compound; system; functional; remark; minimum Hirshfeld spin population on an OH ligand; maximum Hirshfeld spin population (α − β) of one coordinated OH group
gaseous GaCl(OH)2⁺; doublet, cation of: chlorodihydroxogallium; ωB97X-D3(BJ); -; 0.01; 0.96
gaseous ZrF2(OH)2⁺; doublet, cation of: difluorodihydroxozirconium; ωB97X-D3(BJ); -; 0.04; 0.95
gaseous SnH(OH)2; name: hydridodihydroxotin; ωB97X-D3(BJ); -; 0.09; 0.11
gaseous HfF(OH)3⁺; doublet, cation of: fluorotrihydroxohafnium; ωB97X-D3(BJ); -; 0.00; 0.50
gaseous MoO2(OH)2⁻; doublet, anion of: dihydroxodioxomolybdenum; ωB97X-D3(BJ); -; 0.05; 0.06
gaseous InMe(OH)2⁻; doublet, anion of: dihydroxo(methyl)indium; ωB97X-D3(BJ); -; 0.07; 0.08
gaseous GeMe(OH)2; name: dihydroxo(methyl)germanium; ωB97X-D3(BJ); -; 0.09; 0.11
gaseous TiCl(OH)2⁻; triplet, anion of: chlorodihydroxotitanium; ωB97X-D3(BJ); a ground state's spin is unsure; 0.02; 0.04
gaseous Ta(NtBu)(OH)3⁺; doublet, cation of: (tert-butylimido)trihydroxotantalum; ωB97X-D3(BJ); -; 0.00; 0.03
gaseous VO(OH)3⁻; doublet, anion of: trihydroxooxovanadium; ωB97X-D3(BJ); -; 0.01; 0.04
gaseous ZrF(OH)3⁺; doublet, cation of: fluorotrihydroxozirconium; ωB97X-D3(BJ); -; 0.00; 0.53
gaseous AsO(OH)2; name: dihydroxooxoarsenic; ωB97X-D3(BJ); -; 0.09; 0.11
gaseous GeO(OH)2⁻; doublet, anion of: dihydroxooxogermanium; ωB97X-D3(BJ); -; 0.08; 0.10